[MACE-MPA-0 (machine-learned potential)] W5Nb4 in C2/m, no. 12: bulk elastic modulus = 278 GPa